DFT results

SmNi2Sb2 (I4/mmm)
functional: BEEF-vdW
remark: not the ground state
volume: 21.1 Å³/atom